Simulation summary

Q: What does LAK + Boltzmann transport give for Al-terminated Cmmm Al2Ti(001) with a flat, clean surface (primitive surface cell, with the a axis shorter than b) (remark: the same calculation in r2SCAN missed its lab check on pure metals)?
A: The degree of diffuse electron scattering, 1 - p (0 when purely specular) is 0.109, the dρ/d(1/t) per surface in the thick-film limit, averaged over transport directions is 2.96 μΩ cm nm, the excess resistivity × film thickness per surface, thick-film limit, for current flow along [100] is 2.52 μΩ cm nm, the excess resistivity × film thickness per surface, thick-film limit, for current flow along [010] is 3.40 μΩ cm nm, the pre-relaxation diffuseness 1 - p of electron scattering (0 if perfectly specular) is 0.097 and the (ρ − ρ_bulk)·d per surface of a thick film in the fully diffuse limit is 27.05 μΩ cm nm.

Task: estimate the r2SCAN+rVV10 result for Zr(NMe2)4 adsorbed on α-cristobalite SiO2(101) with 4.9 Si-CH3 per nm² (0.61 intact molecules per nm²).
Answer: deformation energy of the surface 0.02 eV, adsorbate deformation energy 0.03 eV, interaction energy (E_int) of the distorted fragments, adsorbate and surface -0.64 eV and nonlocal dispersion component of E_ads -0.46 eV

Q: What does DFT-r2SCAN give for an O atom (bonded to 2 In and 2 Ga; 3.70 Å from the defect) at an O vacancy holding one H (charge +1; as H on metal; the missing O was bonded to 1 In, 2 Ga and 1 Zn; nearest metals Zn at 2.0 Å, Ga at 2.2 Å, In at 2.3 Å, Zn at 3.3 Å and Ga at 3.4 Å) in amorphous InGaZnO4 (remark: such values missed their lab check; a learned potential made the glass; includes a lasting rearrangement of the glass)?
A: The ¹⁷O C_Q is -1.62 MHz and the quadrupolar asymmetry parameter η_Q is 0.73.

Task: estimate the LDA on r2SCAN+rVV10 geometries result for a substrate-free HfO2 film 6 cation layers thick, cut parallel to the (101) plane of the tetragonal P42/nmc crystal (indexed on a 3.6 × 3.6 × 5.2 Å cell, bare, doped with 1 Ti for Hf per 45 Å² cell, dopants in the second cation layer) (remark: not checked against measurements; the doped film is only metastable).
Answer: solution energy relative to rutile TiO2 and monoclinic HfO2 0.100 eV per Ti and change in vacuum-level offset upon doping (face nearer the dopants minus far face) -0.01 eV

Task: estimate the one-shot HSE06 on r2SCAN+rVV10 orbitals and geometries result for a substrate-free HfO2 film with a thickness of 4 cation layers, cut parallel to the (001) plane of the polar Pca21 crystal (polarization along c, 1 OH⁻ adsorbed on the positive surface and 1 H⁺ on the negative surface per 26 Å² cell) (remark: this method missed its lab check; sensitive to the arrangement of H; the k-mesh can miss a band edge).
Answer: IP (bulk VBM, P⁺ surface) 7.76 eV and ionisation energy I from bulk E_v at the surface with negative bound charge 7.78 eV

Q: What does r2SCAN+rVV10 give for polar orthorhombic (Pca21) Hf0.5Zr0.5O2 with Ce on 12.5% of the cation sites ((111)-oriented film at +2% biaxial strain, single Hf14Zr14Ce4O64 special quasirandom structure)?
A: The mean net Bader charge of Ce is 2.41 e, the mean net Bader charge of Hf is 2.74 e, the mean net Bader charge of Zr is 2.69 e and the mean net Bader charge of O is -1.34 e.

Q: What does PBE0-D3(BJ)/SMD//B3LYP-D4 with no outer waters give for [Co(H2O)6]²⁺ + H2NSO3⁻ = [Co(H2NSO3)(H2O)5]⁺ + H2O (aqueous) (ligand, in any protonation state: sulfamate) (remark: the same calculation in ωB97M-V/SMD missed its lab check; the method's mean absolute error on like measurements is 8.8 log units)?
A: The decadic logarithm of the complexation constant at 25 °C is 3.5.

Task: estimate the transition-state theory on ωB97M-V//r2SCAN+rVV10 result for the reaction aniline → NHPh* + H* (by N-H scission, opening one of the surface's Si-Si bonds) on OH- and H-passivated Si(100)-(2×1) with one of each on every dimer and the OH groups lined up on a single side of the row (cell footprint 1.18 nm², gas pressure set to 10 Pa) (remark: r2SCAN+rVV10 missed its lab check on sticking probabilities; the product can fall back, so it assumes a further step that takes 1 s; the saddle covers only part of the step).
Answer: log10(r_net / s⁻¹) per site at 150 °C, competing reactions neglected -6.3, log10(r_net / s⁻¹) per site at 250 °C, competing reactions neglected -5.3, log10(r_net / s⁻¹) per site at 350 °C, competing reactions neglected -5.6 and log10(r_net / s⁻¹) per site at 450 °C, competing reactions neglected -6.6

Q: What does B3LYP-D4/C-PCM with 12 explicit outer waters give for [B(C6H4O2)(OH)2]⁻ in aqueous solution (tetrahedral, singlet, ligand bound by 2 phenolic O; ligand, in any protonation state: catecholate)?
A: The mean bond length from B to the ligand's phenolic O is 1.524 Å, the d_avg(B–OH) is 1.444 Å, the number of solute–outer water hydrogen bonds with the solute as donor is 2 and the number of solute–outer water hydrogen bonds with the solute as acceptor is 5.

Q: What does B2GP-PLYP-D3(BJ)//ωB97X-D3(BJ) give for the gas-phase dissociative ionization e⁻ + ZnCl(iPr-amd) → Zn(iPr-amd)⁺ + Cl + 2 e⁻ (iPr-amd: N,N'-diisopropylacetamidinato) (remark: not checked against measurements)?
A: The thermodynamic threshold energy at 0 K is 10.98 eV.

Task: estimate the rev-vdW-DF2 result for the reaction Co(CH2CHCH2)* → Co(CH2CHCH)* + H* on Al/Co-terminated CoAl(110).
Answer: C-H bond length in the transition state (breaking bond) 1.71 Å, ν_imag of the transition state (magnitude, slab frozen) 741 1/cm, Bader charge on the adsorbate in the transition state (net) -0.97 e and ZPE correction to the forward barrier -0.22 eV

Q: What does B3LYP-D4/C-PCM with no outer waters give for the [Mo(OH)3(H2O)3]⁺ cation in water (distorted octahedral, triplet)?
A: The highest vibrational wavenumber in the harmonic approximation is 3825 1/cm.

Task: estimate the rev-vdW-DF2 result for the elementary step CH3N(C)CHCN(C)CH3* + * → CH3N(C)CHC* + CH3NC* on Co(0001) (remark: this method missed its lab check).
Answer: barrier height from the adsorbed reactant to the transition state 0.65 eV

Task: estimate the rev-vdW-DF2//r2SCAN+rVV10 result for the reaction AlMe3 → C3H8Al* + H* (by C-H scission; AlMe3 = trimethylaluminium) at a full inhibitor layer of acetic acid (bound by AcOH → C2H3O2* + ½ H2; 7.6 per nm²), less one molecule per cell, on bare Ru(0001) slab (A = 1.57 nm² per cell) (remark: not checked against measurements; an unconfirmed saddle; the inhibitors move aside, over an unknown barrier).
Answer: transition-state energy relative to the separated reactants -0.09 eV, activation energy from the adsorbed state 0.46 eV and increase in TS energy caused by the inhibitor, relative to the uninhibited surface, each at its best site 1.20 eV

Q: What does CCSD(T)//PBE0-D3(BJ) give for the gas-phase reaction GeH3(tBu) → GeH2 + isobutane (remark: not checked against measurements)?
A: The ΔH(298 K) of reaction is 133.0 kJ mol⁻¹.

Task: estimate the r2SCAN + a Boltzmann size-effect model result for D022 vanadium trialuminide (J ⟂ [1-10] within the (111) surface plane, single crystal, diffuse surfaces with p = 0, Strukturbericht D0_22) (remark: not checked against measurements; its bulk resistivity comes from a calculation that missed its lab check).
Answer: film resistivity ρ at t = 5 nm, T = 295 K 99.3 μΩ·cm, film resistivity ρ at t = 10 nm, T = 295 K 69.6 μΩ·cm and film resistivity ρ at t = 20 nm, T = 295 K 51.7 μΩ·cm

Task: estimate the DFT-r2SCAN result for cation-codoped polar orthorhombic ZrO2 containing Y (3.12% of cation sites) and V (3.12% of cation sites) (fully relaxed, single Zr30YVO64 SQS) (remark: not checked against measurements).
Answer: calculated E_g (counting any defect levels) 2.14 eV

Task: estimate the rev-vdW-DF2 result for Al(N(CH3)2)2Cl* decomposition to Al(N(CH3)2)Cl* and N(CH3)2* on the Al-terminated (110) surface of Al3Ti (remark: this method puts whole depositions too far uphill).
Answer: ΔE_r (each adsorbed species calculated separately) 0.04 eV

Task: estimate the DFT-r2SCAN result for fluorine at the coherent heterophase boundary joining the (111) plane of iridium to the (0001) plane of ruthenium (one solute per 0.77 nm² of interface, lattice-matched at 1:1 surface cells with a 0° twist, mismatch strain of 0.5% and 0.5% taken up by Ru) (remark: this method missed its lab check; an idealized interface, with no sites tried inside the Ru; the conductor would break within itself first).
Answer: ΔW_sep per solute atom (Rice-Wang), solute on the Ir fracture surface, negative for embrittlement -3.91 eV and solute-induced change in work of separation, with the solute on the Ir side after fracture -0.82 J m⁻²

Q: What does rev-vdW-DF2 give for AlCl2 adsorbed on Mo(321) (remark: some starts fell apart, so it may be short-lived)?
A: The d(Al_ads–Mo_surf), shortest is 2.61 Å, the d(Cl_ads–Mo_surf), shortest is 2.55 Å and the longest Al-Cl bond length in the adsorbate is 2.47 Å.

Task: estimate the scalar-relativistic PBE0 result for an isolated pair of neutral Y and Pt atoms (lowest electronic state found, relative to the separate atoms) (remark: not checked against measurements).
Answer: interaction energy ΔE_int at 0.8 Å 650.1 eV, interaction energy ΔE_int at 0.9 Å 390.7 eV and interaction energy ΔE_int at 1 Å 237.1 eV

Q: What does harmonic transition-state theory on optB88-vdW//rev-vdW-DF2 give for the reaction Ir(acac)3* → Ir(CH3C(O)CC(CH3)O)(acac)2* + H* on Ir(211) (acac: acetylacetonate) (remark: the same calculation in rev-vdW-DF2 missed its lab check on barriers)?
A: The log10(k_f/s⁻¹) at 200 °C is 5.5, the log10(k_f/s⁻¹) at 300 °C is 6.7, the log10(k_f/s⁻¹) at 400 °C is 7.4, the log₁₀(k_−1/s⁻¹), reverse step, per site with θ = 1 for each reacting adsorbate, T = 300 °C is -7.3 and the base-10 logarithm of the reactive sticking coefficient at 300 °C is 0.0.

Q: What does rev-vdW-DF2 with HSE06 band edges give for interstitial Cl in zinc-blende AlP (F-43m) (with the pure elements as reservoirs) (remark: a lower state may be missing; not checked against measurements)?
A: The formation energy for E_F in the middle of the band gap is 1.44 eV and the ground-state defect charge for E_F − E_V = E_g/2 is 1 e.

Q: What does PBE0-D3(BJ) on r2SCAN+rVV10 geometries give for one HCl molecule in amorphous hydrogenated silicon carbonitride (a-SiCN:H) containing 39 at.% hydrogen (Si36N22C28H54 model) (at the limiting aperture of a single model cell, centered 0.98 Å from the closest atom of the undeformed glass, with a nearest contact of 2.05 Å from diffusant H to network H) (remark: not checked against measurements; the glass is a bond-switching model; for the intact gas, which may also react with the glass; the gas reacts beyond the saddle)?
A: The energy barrier for permeation from the gas phase to the highest saddle point on the most favourable path through the glass is 1.58 eV and the diffusion barrier (highest point on the lowest-barrier path through the glass, relative to the lowest-energy site) is 2.05 eV.

Q: What does ωB97M-V//ωB97X-D3(BJ) give for the electron-attachment-induced fragmentation of vapor-phase NbCl4(NCO) into NbCl3(NCO)⁻ and neutral Cl (remark: not checked against measurements; far from the other functionals)?
A: The thermodynamic threshold energy at 0 K is 0.13 eV.

Q: What does RPBE//rev-vdW-DF2 give for the elementary step CH3CO* + * → CH3* + CO* on Pt(111) (remark: not checked against measurements)?
A: The ΔE_r (each adsorbed species calculated separately) is -0.55 eV.

Task: estimate the rev-vdW-DF2//r2SCAN+rVV10 result for the etch step (*N)2(*NH)Si(NH2) + HF(g) → (*N)2SiF(NH2)···*NH2 (HF adding across the Si-N back bond (to *NH)) on Si3N4 (amorphous, surface NH2: 4.3 nm⁻², surface NH: 4.3 nm⁻²) (at the Si that starts bonded to N at 1.71, N at 1.71, N at 1.81 and N at 1.85 Å, 1.16 nm² cell) (remark: not checked against measurements; its edge-sharing tetrahedra may be unusually reactive; one patch of a glass that a learned potential made; one site of one small amorphous model; other bonds change too; the surface is metastable, as it has a lower form).
Answer: reaction energy ΔE_r (product relative to isolated reactants) -2.64 eV

Q: What does r2SCAN on HSE06 geometries give for a vacancy of Hf next to a vacancy of O in HfSiO4 (I41/amd) (charge -3, spin 1/2, about Cs symmetry, nucleus: O with 1 Si at 1.63 Å and 2 Hf at 2.12 to 2.29 Å, 3.31 Å from the atom with the most spin, mean of 2 alike)?
A: The Voronoi atomic spin population ρ is 0.015 electrons.

Task: estimate the DFT (LDA) result for the noncentrosymmetric orthorhombic Pca2₁ polymorph of Hf0.5Zr0.5O2 ((111) layer, -1% biaxial strain, one quasi-random Hf16Zr16O64 structure, lowest polarization-inversion path found with no constraint on the path, 32 formula units) (remark: not checked against measurements).
Answer: polarization switching barrier 39.4 meV per formula unit

Q: What does r2SCAN+rVV10 on r2SCAN geometries give for cleavage through a sheet of interstitial H in the (10-10) plane of AlN (P63mc) (wurtzite structure, 1.62 H per nm² or 1 per 4 primitive cells of the plane, neutral cell, cut between atomic planes 1.79 Å apart, with Al and N outermost on both sides) (remark: not checked against measurements; may depend on the slab's thickness)?
A: The change in relaxed work of separation per H atom (bulk-to-surface segregation energy, negative if embrittling) is -3.11 eV, the relaxed (W_sep − W_sep,pure)/W_sep,pure is -15.4 % and the Griffith work of fracture after relaxation (both fracture surfaces together) is 4.43 J m⁻².

Q: What does DFT-PBEsol give for antipolar orthorhombic (Pbca) ZrO2 co-doped with 3.12 cat.% Lu and 3.12 cat.% Nb (fully relaxed, single Zr30LuNbO64 SQS) (remark: not checked against measurements)?
A: The total energy difference with respect to the polar Pca2_1 polymorph is -11.4 meV per formula unit.

Q: What does PW6B95-D3(BJ)//ωB97X-D3(BJ) give for the gas-phase formation of TaHCl4 and SiHCl3 from TaCl5 and SiH2Cl2 via ligand exchange (remark: not checked against measurements)?
A: The molar reaction enthalpy Δ_rH at T = 298 K is 30.1 kJ mol⁻¹.